Simulation summary

| compound | symmetry | functional | theoretical smallest direct gap [eV] | mass density [g cm⁻³] | energy relative to competing phases [meV/atom] | experimental value |
|---|---|---|---|---|---|---|
| hexagonal La<sub>2</sub>O<sub>2</sub>S | P-3m1 | HSE06 | 4.42 | 5.77 | -117 | density 5730 kg/m³ |